Calculated properties

Ba₂Bi₂O₂S₃ in C2/m by MACE-MPA-0 (machine-learned potential) → lowest optical phonon frequency at Γ (imaginary shown as negative) 19.97 cm⁻¹
FeRhF6 in R-3 by PET-OMat-S (machine-learned potential) → lowest optical phonon frequency at Γ (imaginary shown as negative) 131.8 cm⁻¹
HgGa4P4Se in R3m, +1.5% biaxial strain in the (0001) plane, other dimensions held by DFT-PBEsol → lowest optical phonon frequency at Γ (imaginary shown as negative) 25.04 cm⁻¹
4H-Ge, +1.2% (112̄0) biaxial strain by Tersoff (force field) → lowest optical phonon frequency at Γ (imaginary shown as negative) 75.01 cm⁻¹